Simulation summary

formula; case; functional; remark; result
Hf0.5Zr0.5O2 (Pca2₁); epitaxial constraint: polar phase (111), biaxial strain +2%, orientation of lowest energy for this phase, 1 SQS, Hf16Zr16O64; LDA; not checked against measurements; calculated E_gap 3.99 eV
gaseous GaMe(O2CH); name: (formato)(methyl)gallium; ωB97M-V//ωB97X-D3(BJ); -; "ΔE for cation relaxation from the neutral equilibrium structure -1.26 eV; change in anion energy upon geometry optimization from the neutral structure -0.59 eV"
the gas-phase dissociative electron attachment e⁻ + TiH3Cl → TiH3 + Cl⁻; -; B2GP-PLYP-D3(BJ)//ωB97X-D3(BJ); not checked against measurements; thermodynamic threshold energy at 0 K 0.99 eV
the gas-phase dissociative ionization e⁻ + MoO(OH) → MoO + OH⁺ + 2 e⁻; -; PBE0-D3(BJ)//ωB97X-D3(BJ); not checked against measurements; thermodynamic threshold energy at 0 K 17.78 eV
gas-phase reaction RuCp2 + NH3 → RuCp(NH2) + CpH; -; CCSD(T)//PBE0-D3(BJ); not checked against measurements; enthalpy change of the reaction at 298 K 308.6 kJ/mol
abstraction RhCl(CO)2(g) + CH3(g) → Rh(CO)2(g) + CH3Cl(g); -; ωB97X-D3(BJ); -; "entropy of activation at 298 K with respect to the free reactants (doublet channel, 1 bar standard state) -138.5 J/(mol K); ΔZPVE from the separated reactants to the doublet TS 11.8 kJ/mol"
a-In–Ga–Zn–O with cation ratio In:Ga:Zn = 1:3:2; "O atom (neighbours Ga at 1.85 Å (which has 4 O), Zn at 1.89 Å (4 O), In at 2.16 Å (4 O); 2.81 Å from the defect) at an O vacancy (charge +1; the missing O was bonded to 2 In and 2 Zn; nearest metals In at 2.0 Å, Zn at 2.1 Å, Zn at 2.3 Å, In at 2.8 Å and Zn at 3.2 Å)"; r²SCAN; "not checked against measurements; a learned potential made the glass; this form is never the stable one in HSE06"; "Fermi contact coupling A_iso of ¹⁷O -110 MHz; ¹⁷O HFC tensor principal value of least magnitude -99.0 MHz; ¹⁷O HFC tensor principal value of intermediate magnitude -99.0 MHz; ¹⁷O hyperfine tensor eigenvalue of greatest magnitude -131 MHz"
aqueous cleavage of the Al-O bond of Al(OH)2(H2O)-OSi(OH)3 (a cluster model of a silicate of Al) by water (helped by NH3); 3 additional explicit water molecules, 1 M etchant, hydrolysis; ωB97M-V/SMD//B3LYP-D4; "this method missed its lab check; the change with temperature is unreliable; the metal has fewer neighbors than in many solids, so may react far more easily than its film; the metal may hold too few waters; ωB97M-V's barriers on metals are below measured ones; forms with a further bridge, which can be much lower, were left out"; "maximum Gibbs energy rise from the reactants or any minimum to a later transition state at 80 °C 83.6 kJ/mol; log10 of the Eyring rate constant per bond (s⁻¹) at 80 °C and 1 M etchant 0.5"
gas-phase fragmentation of precursor ion SiF2(NH2)⁺ to product ion SiF2⁺ and neutral NH2; -; ωB97M-V//ωB97X-D3(BJ); not checked against measurements; 0 K dissociation energy 5.73 eV
5-layer stack of WS2 in AbA BcB CaC AcA CbC stacking; site order: bottom to top, uppercase = anion; HSE06 on r2SCAN+rVV10 geometries; not checked against measurements; "Γ-point valence band edge referenced to the upper vacuum level -5.588 eV; proportion of the valence-band-edge state localised in layer 1 from the bottom 3 %; proportion of the valence-band-edge state localised in layer 2 from the bottom 18 %; proportion of the valence-band-edge state localised in layer 3 from the bottom 37 %; proportion of the valence-band-edge state localised in layer 4 from the bottom 32 %; proportion of the valence-band-edge state localised in layer 5 from the bottom 10 %"
freestanding ZrO2 membrane with (001) faces and 6 cation layers, derived from the polar oIII polymorph (Pca2_1); 2 extra F⁻ on the positive face and 2 F in place of O on the negative per 27 Å² cell, polar c-axis, faces named by the as-cut polarization direction; r2SCAN+rVV10; "not checked against measurements; the film left that phase as it relaxed, and what it became depends on the search; the k-mesh can miss a band edge"; "ionization energy at the positive polar face 7.63 eV; ionisation energy I of the surface with negative bound charge 7.63 eV; depth of the conduction band minimum below the vacuum level of the positive polar face 3.48 eV; EA of the negatively polarized surface 3.48 eV; calculated E_gap (counting any surface states) 4.15 eV"
the aqueous half-reaction [RuO4] + e⁻ ⇌ [RuO4]⁻; -; ωB97M-V/SMD//B3LYP-D4 with no outer waters and a literature proton hydration energy; "this method missed its lab check; the method's mean absolute error on like measurements is 0.49 V"; standard-state reduction potential referenced to SHE 1.47 V
H-covered GaN(0001)-(2×2) surface with N adatoms; "reaction GaCl3(g) + H* → GaCl2* + HCl(g) (exchange with a surface group; the molecule's Cl atom bonds to the surface group's H atom, and the rest of the molecule stays on the surface) at a surface N adatom, in-plane supercell area 1.05 nm²"; RPBE//r2SCAN+rVV10; not checked against measurements; "ΔE_ads before reaction (negative if bound) -1.76 eV; reaction energy ΔE, separated reactants → separated products 1.04 eV; energy of reaction from isolated reactants to adsorbed products, before any product desorbs 1.06 eV; energy cost of desorbing the gaseous product from the surface -0.02 eV"
gallium phosphide; H_i–N_P complex, lowest-energy configuration for each charge state; DD-r2SCAN; not checked against measurements; "lowest eigenvalue of the elastic dipole tensor in charge state 0 (positive for lattice expansion) -8.6 eV; second-largest principal component of the elastic dipole tensor for charge state 0 (positive if the defect expands the lattice) -8.6 eV; elastic dipole tensor, max. principal value (q = 0, > 0 for expansion) 6.1 eV"
bare Rh(111); reacted AlMe2(OiPr) (split into C4H10AlO (on Rh) and CH3 (on Rh)), coverage 1.01 per nm²; r2SCAN on r2SCAN+rVV10 geometries; other products may be lower; work function after adsorption 4.17 eV
a-In–Ga–Zn–O with cation ratio In:Ga:Zn = 1:1:4; "O atom (bonded to 1 Ga and 2 Zn; 3.08 Å from the defect) at an O vacancy (charge 0; the missing O was bonded to 1 In, 1 Ga and 1 Zn; nearest metals In at 1.9 Å, Zn at 2.0 Å, Ga at 2.0 Å, Zn at 3.2 Å and Zn at 3.3 Å)"; LAK on r2SCAN geometries; "such values missed their lab check; a learned potential made the glass; it may ionize in a larger cell"; ¹⁷O NMR quadrupolar coupling parameter C_Q 4.95 MHz
clean C54 TiSi2(001) surface; N atom (bonded to 2 Si and 3 Ti of the surface) of reacted NF3 (split into N (on Si and Ti), F (on Si) and 2 × F (on Ti)), 0.64 nm⁻² coverage; PBEsol ΔSCF on r2SCAN+rVV10 geometries; "its lab check passed, but had no case like this; the thin slab distorts; the surface is metastable, as it has a lower form; other products may be lower"; Fermi-referenced N 1s XPS binding energy calibrated to a single measured peak 397.69 eV
gaseous ZnMe(CF3); name: methyl(trifluoromethyl)zinc; ωB97M-V//ωB97X-D3(BJ); -; "C(2p) character of the hole left by vertical ionisation 58 %; F(2p) character of the hole left by vertical ionisation 20 %; C(2s) character of the hole left by vertical ionisation 14 %; contribution from outside the free atoms' occupied shells to the orbital emptied by vertical ionisation 7 %; root-mean-square orbital radius r_rms of the electron removed by vertical ionization 2.1 angstrom"
4H-silicon carbide; O_C–C_Si complex, 4H polytype, charge +2, Cs symmetry, atom: the defect's C, with 3 C as neighbours; r²SCAN; -; "largest principal self-force constant with all other atoms frozen 31.1 eV/Å²; on-site force constant along the intermediate principal axis (all other atoms fixed) 30.7 eV/Å²; lowest eigenvalue of the single-atom Hessian (all other atoms frozen) 21.7 eV/Å²"
rhombohedral perovskite LAO; point defect Sn_Al; DD-RSH-CAM; -; "minimum Sn–O interatomic distance in charge state +1 2.00 angstrom; off-centre displacement of the Sn atom at charge +1 0.00 angstrom"
intermediate complex in the ligand exchange TaBr5 + AlH(CH3)2 → TaHBr4 + Al(CH3)2Br in the gas phase; singlet, with both the reactant and the product bonds; PBE0-D3(BJ)//ωB97X-D3(BJ); not checked against measurements; enthalpy change from the free reactants at 298 K -143.2 kJ/mol
β polymorph of Ga2O3 (C2/m) with 6.3×10²⁰ hafnium atoms per cm³ in place of 1.67% of its gallium atoms; ordered neutral dopants, site CN = 6 (O neighbors), undoped-host lattice (r2SCAN), w/o SOC; LAK on r2SCAN geometries; not checked against measurements; "centroid of the Hf d resonance in the conduction band with respect to the VBM 6.02 eV; lower edge of the resonant Hf d level in the CB with respect to the VBM 5.59 eV; E_max(Hf d level in CB) − E_v 6.39 eV; Hf d-level occupancy (level in the CB) 0.0 %; Hf-projected weight of the Hf d resonance in the conduction band 48 %"
TaCl5 adsorbed on amorphous InGaZnO4 with 6.9 OH per nm²; coverage 0.86 per nm², intact; RPBE-D3//r2SCAN+rVV10; "not checked against measurements; one small patch, and a learned potential made the glass; the surface is metastable, as it has a lower form; at best metastable, as a reacted form is lower in r2SCAN+rVV10; a bond of the surface opens"; adsorption energy, defined as E(adsorbate/surface) − E(surface) − E(free adsorbate) -2.26 eV
m-hafnia; H_i–C_O complex, O sublattice position coordinated by 4 Hf atoms, mean separation 2.20 Å, total spin magnetization 1 μB (charge state 0), 0 μB (charge state -1), metastable state of the 0 defect; r²SCAN; "one charge is never the lowest (negative U); the host also self-traps holes; such energies were too low in their lab check"; "vertical photoluminescence energy for hole capture at charge -1 0.96 eV; Franck-Condon photoionization energy for hole release from charge 0 2.92 eV"
reaction N2H4* → 2 NH2* on Ru(0001) precovered with 1.9 (EtCp) per nm²; slab cell with a surface area of 1.59 nm²; r2SCAN+rVV10//rev-vdW-DF2; "the same calculation in rev-vdW-DF2 missed its lab check on clean surfaces' barriers; the clean surface's cell may differ in width"; coverage-induced shift of the transition-state energy from its clean-surface value, both relative to the gas phase 0.57 eV
GaI + F⁺ + 2e⁻ channel in the electron ionization of gas-phase GaFI; -; r2SCAN-D4//ωB97X-D3(BJ); not checked against measurements; thermodynamic threshold energy at 0 K 20.99 eV
gas-phase dissociative ionization e⁻ + AlH(NEt2) → AlH⁺ + NEt2 + 2 e⁻; -; PBE0-D3(BJ)//ωB97X-D3(BJ); not checked against measurements; thermodynamic threshold energy at 0 K 10.60 eV
stepped silicon (001)-(2×1) surface, nonrebonded SB edge structure, all other surface sites capped by H; reaction GeH4(g) → GeH3* + H* (dissociative adsorption) at two neighbouring atoms of a step's edge (bare Si and bare Si), in-plane supercell area 4.73 nm²; transition-state theory on rev-vdW-DF2//r2SCAN+rVV10; "r2SCAN+rVV10 missed its lab check on barriers; a spin crossing wasn't calculated"; "log10 of the reaction rate per free site in s⁻¹ from the gas at 1 Torr and 400 °C 4.4; log10 of the reaction rate per free site in s⁻¹ from the gas at 1 Torr and 600 °C 4.0; log10 of the reaction rate per free site in s⁻¹ from the gas at 1 Torr and 800 °C 3.9; log10 of the reaction rate per free site in s⁻¹ from the gas at 1 Torr and 1000 °C 3.8"
gas-phase reaction Os(PF3)5 → Os(PF3)4 + PF3; -; PBE0-D3(BJ); this method missed its lab check; "BDE at 298 K 221.3 kJ/mol; entropy of reaction at 298 K and 1 bar 184 J/(mol K)"
(001)-oriented SrTiO3/BaTiO3 perovskite superlattice; 1 and 3 cation planes in turn, stress-free, space group Cm, pseudocubic axes a ≤ b, single domain at 0 K and fixed strain; r2SCAN+rVV10 with PBEsol's Born charges and ε∞; "this method missed its lab check; the field probably drives it into or near another form; the cell is polar, so this may be a frozen ferroelectric's response; omits the quantum motion that keeps real SrTiO3 non-polar"; "out-of-plane dielectric constant between fields of ±1 MV/cm 73.3; polarization induced by 1 MV/cm (normal to the layers, in the stiffer sense) 4.34 μC/cm²; energy density stored at 1 MV/cm (normal to the layers, in the stiffer sense) 2.08 J/cm³; polarization induced by 1 MV/cm (normal to the layers, in the softer sense) 8.47 μC/cm²; energy density stored at 1 MV/cm (normal to the layers, in the softer sense) 5.14 J/cm³"
Hf0.5Zr0.5O2 in the tetragonal P42/nmc structure with Pb replacing 3.12% of the cations, charge-balanced by vacancies on 1.56% of the O sites; fully relaxed, single Zr16Hf15PbO63 SQS; HSE; "the same calculation in r2SCAN+rVV10 missed its lab check; the tetragonal cell is distorted, and is tetragonal only on average; the cell is held, and may deform if free; linear only in small fields; functionals disagree widely"; "mean static relative permittivity at constant strain 35.9; smallest eigenvalue of the static ε_r tensor at zero strain change 20.3; second-largest principal static permittivity at constant strain 38.9; greatest principal value of the static relative permittivity tensor at zero strain change 48.6"
single Mg atom on suspended single-layer GaS with one V_S in the top face; -; r2SCAN+rVV10; "not checked against measurements; a trap on the path costs more to leave; from below, a trap on the path costs more to leave"; "ΔE‡ for downward passage through the sheet, relative to the landing site on the upper face 1.15 eV; through-sheet diffusion barrier from below, starting at the landing site 0.70 eV"